SevenNet-0 (machine-learned potential) gives tetragonal NaMnP (P4/nmm) ((100)-plane biaxial strain: -0.5%) a cell volume per atom of 16.9 Å³/atom.
DFT (PBE) predicts that Mn2Ni2N (Cmmm) (at 12 GPa) has a cell volume per atom of 10.1 Å³/atom.
DFT (PBEsol) gives Mo2IrCo (P3m1) (+1% biaxial strain in the (0001) plane) a cell volume per atom of 14.1 Å³/atom.
MACE-MPA-0 (machine-learned potential) gives tetragonal ordered HfGe0.5Si0.5O4 (I-4) (at 6 gigapascals) a cell volume per atom of 10.0 Å³/atom.